First-principles data

formula & space group & functional & unscreened plasma energy ħω_pl [eV] & square root of the mean-square Fermi velocity [×10⁶ m/s] & electronic density of states N(E$_F$) for both spin directions [per eV per atom] & EPC constant λ & transport electron-phonon coupling constant & λ$_{tr}$-weighted median phonon energy [meV] \\
\hline
LaPdCuGe2 & I-4m2 & r2SCAN & 5.4 & 0.77 & 0.36 & 0.39 & 0.40 & 12 \\